First-principles data

We ran r²SCAN+rVV10 on a free-standing (100) film of 6 cation layers cut from monoclinic (P21/c) ZrO2 (with 4 H2O taken up on each face per 28 Å² cell) (remark: not checked against measurements) and found that its diagonal component of the surface stress tensor along the 5.23 Å cell edge (tension positive) is -2.02 N/m, its transverse surface stress (90° to the 5.23 Å cell axis, tensile > 0) is 0.33 N/m and its magnitude of the shear component of the surface stress along the 5.23 Å axis is 0.00 N/m.